amorphous Ga-Zn oxide (Ga:Zn = 5:1), Ga atom (bonded to 4 O at 1.80 to 1.89 Å) (the 2nd highest in coupling of 3 such), defect-free, quenched sample 7; LAK on r2SCAN geometries (remark: such values missed their lab check; a learned potential made the glass); C_Q(⁷¹Ga) 21.4 MHz
amorphous InGaO_x (In/Ga = 1/5), Ga atom (bonded to 5 O; 3.86 Å from the defect) at an O vacancy holding one H (charge +1; as H on metal; the missing O was bonded to 1 In and 2 Ga; nearest metals Ga at 1.7 Å, In at 2.2 Å, Ga at 2.8 Å, Ga at 3.0 Å and Ga at 3.3 Å); LAK on r2SCAN geometries (remark: such values missed their lab check; a learned potential made the glass; includes a lasting rearrangement of the glass; the sign means little, as η is near 1); C_Q(⁷¹Ga) 10.4 MHz